amorphous SiO2 with 4.1 OH per nm², etch step (*O)2SiF2 + MeOH(g) → (*O)SiF2(OCH3) + *OH (MeOH breaking the Si-O back bond; once the site has reacted with 1 HF), at the Si that starts bonded to F at 1.57, F at 1.58, O at 1.59 and O at 1.61 Å, whose 1.61 Å bond breaks, 1.45 nm² cell by r2SCAN+rVV10 (remark: one patch of a glass that a learned potential made; one site of one small amorphous model; the surface is metastable, as it has a lower form) => zero-point correction to the activation barrier (from the adsorbed state) -0.11 eV, zero-point correction to the transition-state energy (relative to the separated reactants) -0.05 eV, zero-point correction to the adsorption energy before reaction 0.06 eV, zero-point correction to the reaction energy (from the separated reactants to the product) 0.05 eV
Si(111), with one F on each top Si atom, etch step (*Si)3SiF + H(g) → (*Si)2SiHF + *Si• (H• breaking the Si-Si back bond), 1.15 nm² cell by r2SCAN+rVV10 (remark: the saddle may be that of another motion) => zero-point correction to the activation barrier (from the adsorbed state) 0.01 eV, zero-point correction to the transition-state energy (relative to the separated reactants) 0.04 eV
fluorinated α-Al2O3(1-102), with 8.2 terminal F and 8.2 bridging F per nm², etch step *AlF3 + HF(g) → *AlF3-F + H (on 1 O) (HF splitting its H-F bond), simulation box with 1.22 nm² in-plane area by r2SCAN+rVV10 (remark: the saddle covers only a later part of the step; the surface is metastable, as it has a lower form) => zero-point correction to the activation barrier (from the adsorbed state) -0.03 eV, zero-point correction to the transition-state energy (relative to the separated reactants) 0.04 eV
otherwise hydrogen-terminated Ge(001) 2x1 surface, reaction Cl* + H* → HCl(g) (recombinative desorption) with one atom from each of two neighbouring top atoms that aren't dimerised (GeH-Cl and GeH-H), slab model with a 2.56 nm² lateral cell by r2SCAN+rVV10 => zero-point correction to the activation barrier -0.13 eV, zero-point correction to the reaction energy (to the separated products) -0.06 eV
otherwise hydrogen-terminated Si(001) 2x1 surface, reaction SiH3* + H* → SiH2* + H2(g) (elimination from an adsorbed fragment; the group's H leaves with the other site's H) at the two atoms of one dimer (Ge-SiH3 and Ge-H), slab model with a 2.36 nm² lateral cell by r2SCAN+rVV10 => zero-point correction to the activation barrier -0.13 eV
aminated monoclinic HfO2(001), with 3.8 bridging NH2 and 3.8 bridging OH per nm², etch step *Hf + *NH2 + HF(g) + NH3(g) → *Hf-F + NH3(g) + NH3(g) (HF turning NH2 into NH3, with NH3 as the proton's relay), 1.06 nm² cell by r2SCAN+rVV10 (remark: the surface is metastable, as it has a lower form) => zero-point correction to the activation barrier (from the adsorbed state) 0.01 eV, zero-point correction to the transition-state energy (relative to the separated reactants) 0.17 eV, zero-point correction to the co-adsorption energy of both molecules before reaction 0.16 eV, zero-point correction to the reaction energy (from the separated reactants to the separated products) 0.00 eV